DFT results

1. ordered Zr0.25Ti0.75AuAl [C2/m]: PET-OMat-S (machine-learned potential) bulk modulus K 121 GPa
2. ordered MnAl0.25In0.75 [I4/mmm]: MACE-MPA-0 (machine-learned potential) bulk modulus K 84 GPa
3. ordered AgHgPSe2.5S1.5 [P1]: PET-OMAD-S+D3(BJ) (machine-learned potential) bulk modulus K 46 GPa
4. InAgTeSe [P1]: DFT (PBEsol) bulk modulus K 65 GPa
5. ordered SnS0.375Se0.125Te0.5 [R-3m]: PET-OMat-S (machine-learned potential) bulk modulus K 46 GPa
6. CuNbTi [P4/nmm]: PET-OMat-S (machine-learned potential) bulk modulus K 135 GPa
7. Cu2Ir [P-62m]: DFT (PBEsol) bulk modulus K 217 GPa
8. ScSb3Se6 [R3m]: PET-OMat-S+D3(BJ) (machine-learned potential) bulk modulus K 36 GPa